We ran r2SCAN on H3 La1 O12 S3 (space group No. 173) and found that its La 5d PDOS per atom integrated over occupied states is 1.0, its centroid of the occupied La 5d PDOS (E_VBM = 0) is -4.58 eV, its La 4f PDOS per atom integrated over occupied states is 0.2, its centroid of the occupied La 4f PDOS (E_VBM = 0) is -2.89 eV, its H 1s PDOS per atom integrated over occupied states is 0.4 and its centroid of the occupied H 1s PDOS (E_VBM = 0) is -8.18 eV.
We ran r2SCAN+rVV10 on C₂₈H₂₈N₂O₈ (space group No. 2) and found that its C 2p PDOS per atom integrated over occupied states is 2.7, its centroid of the occupied C 2p PDOS (E_VBM = 0) is -4.83 eV, its H 1s PDOS per atom integrated over occupied states is 0.7, its centroid of the occupied H 1s PDOS (E_VBM = 0) is -5.07 eV, its O 2p PDOS per atom integrated over occupied states is 4.5 and its centroid of the occupied O 2p PDOS (E_VBM = 0) is -3.73 eV.